Calculated properties

surface reaction SiH2Br2_ads → SiHBr2_ads + H_ads on single-crystal Mo(110) by RPBE//rev-vdW-DF2 (remark: it probably has a faster way to split; the saddle is mainly another motion than the bond's breaking; further bonds break past the saddle) -> activation energy from the adsorbed reactant 0.19 eV, saddle-point energy with respect to the gaseous reactant -1.46 eV
the reaction CH3C* → CH2C* + H* on Ru(10-15) by rev-vdW-DF2 (remark: this method missed its lab check) -> activation energy from the adsorbed reactant 0.46 eV
the reaction CH3CH(CH3)OH* → CH3CH(CH3)O* + H* on Rh(111) by RPBE//rev-vdW-DF2 -> activation energy from the adsorbed reactant 0.97 eV, saddle-point energy with respect to the gaseous reactant 1.02 eV